DFT results

Task: estimate the DFT (PBEsol) result for the (11-20) surface of WRu (R-3m) (4.1 Å film).
Answer: γ_surf 3.06 J m⁻²

Task: estimate the PET-OMat-S (machine-learned potential) result for the (010) surface of TiPdSi2 (P21/m) (3.5 Å film).
Answer: γ_surf 1.27 J m⁻²

Task: estimate the PET-MAD-S 1.6 (machine-learned potential) result for a (101̄0)-oriented caesium cadmium bromide surface (P6₃/mmc, no. 194) (thickness t = 13.7 Å).
Answer: γ_surf 0.11 J m⁻²

Task: estimate the DFT (PBEsol) result for a (112̄0)-oriented tantalum hemicarbide surface (R3̄m, no. 166) (thickness t = 7.7 Å).
Answer: γ_surf 3.68 J m⁻²

Q: What does PET-MAD-S 1.6 (machine-learned potential) give for a (001)-oriented Au₄Ag surface (C2/m, no. 12) (thickness t = 12.3 Å)?
A: The γ_surf is 1.01 J m⁻².

Task: estimate the PET-OMat-S (machine-learned potential) result for a (110)-oriented RuRh₂CoAl₄ surface (P4mm, no. 99) (thickness t = 8.3 Å).
Answer: γ_surf 1.97 J m⁻²

Q: What does PET-OMAD-S (machine-learned potential) give for a (010)-oriented ordered Mg₀.₂₅Zn₀.₇₅O surface (Amm2, no. 38) (thickness t = 3.9 Å)?
A: The γ_surf is 2.87 J m⁻².

Q: What does PET-OMAD-S (machine-learned potential) give for a (001)-oriented indium monotelluride surface (Fm3̄m, no. 225) (thickness t = 18.5 Å)?
A: The γ_surf is 0.21 J m⁻².

Q: What does PW91 give for a (100)-oriented hafnium germanate surface (Cmmm, no. 65) (thickness t = 6.6 Å) (remark: doubtful: it includes the strain energy of another functional's geometry)?
A: The γ_surf is 0.62 J m⁻².

Q: What does PET-MAD-S 1.6 (machine-learned potential) give for a (010)-oriented W₃Ge₂Si₄ surface (C2/m, no. 12) (thickness t = 6.8 Å)?
A: The γ_surf is 1.96 J m⁻².

Task: estimate the rSCAN result for a (110)-oriented gallium antimonide surface (thickness t = 13.2 Å) (remark: doubtful: it includes the strain energy of another functional's geometry).
Answer: γ_surf 0.55 J m⁻²

Task: estimate the DFT (PBE) result for the (11-20) surface of PbSnTe2 (R-3m) (6.8 Å film).
Answer: γ_surf 0.42 J m⁻²

Task: estimate the r2SCAN meta-GGA result for the (11-20) surface of InGaPAs (R3m) (8.3 Å film) (remark: doubtful: it includes the strain energy of another functional's geometry).
Answer: γ_surf 0.68 J m⁻²

Task: estimate the DFT-LDA result for a (001)-oriented Sc₂InN₃ surface (Immm, no. 71) (thickness t = 9.6 Å) (remark: doubtful: it includes the strain energy of another functional's geometry).
Answer: γ_surf 2.91 J m⁻²

In the lab, SiO2 (quartz, P3121) shows a mean surface energy of 0.78 J/m² (powder).
Task: estimate the MACE-MPA-0+D3(BJ) (machine-learned potential) result for the (0001) surface of α-quartz SiO2 (P3221) (5.5 Å film).
Answer: γ_surf 2.41 J m⁻²

Task: estimate the SevenNet-0 (machine-learned potential) result for a (001)-oriented rock-salt indium(III) nitride surface (Fm3̄m, no. 225) (thickness t = 20.9 Å).
Answer: γ_surf 0.23 J m⁻²